Computed values

r2SCAN run on amorphous indium-gallium oxide (2:1 In:Ga), O atom (bonded to 2 In and 1 Ga; 3.33 Å from the defect) at interstitial H (charge -1; as a hydroxyl; nearest metals Ga at 2.4 Å, In at 2.7 Å, In at 2.8 Å, In at 2.8 Å and In at 3.2 Å) (remark: not checked against measurements; a learned potential made the glass; it may ionize in a larger cell; metals trap two of the electrons, and in HSE06 such forms are almost never as stable as charge +1; without the cell's charged background, about 0.2 eV higher per unit of positive charge; with the core hole its sign may differ) finished: initial-state ΔBE(O 1s) vs. the O mean in the defect-free film = -0.21 eV, defect-induced initial-state shift in the O 1s binding energy of the same atom = -0.09 eV